NaAsTe2 (space group Cc) was studied in G0W0@r²SCAN, where its G0W0-corrected r2SCAN minimum direct band gap equals 1.62 eV and its energy difference between the lowest direct and fundamental quasiparticle gaps (G₀W₀, r²SCAN starting point) equals 0.34 eV.
Within G0W0@r²SCAN, Rb2HgTe2 (space group Cmc2_1) is found to have a G0W0-corrected r2SCAN minimum direct band gap of 1.39 eV and an energy difference between the lowest direct and fundamental quasiparticle gaps (G₀W₀, r²SCAN starting point) of 0.00 eV.
Within G0W0@r²SCAN, K2Li2HfTe4 (space group C2/m) (start: r²SCAN) is found to have a G0W0-corrected r2SCAN minimum direct band gap of 1.60 eV and an energy difference between the lowest direct and fundamental quasiparticle gaps (G₀W₀, r²SCAN starting point) of 0.00 eV.
K2O (space group Pnma) (start: r²SCAN) was studied in G0W0@r²SCAN, where its G0W0-corrected r2SCAN minimum direct band gap equals 4.54 eV and its energy difference between the lowest direct and fundamental quasiparticle gaps (G₀W₀, r²SCAN starting point) equals 0.00 eV.